LAK on r2SCAN geometries run on InGaZnO₄ (amorphous, low density, 5.24 g/cm³), O atom (bonded to 1 In, 1 Ga and 1 Zn at 1.82 to 2.02 Å), defect-free, quenched sample 5 (remark: such values missed their lab check; a learned potential made the glass) finished: ¹⁷O C_Q = 4.93 MHz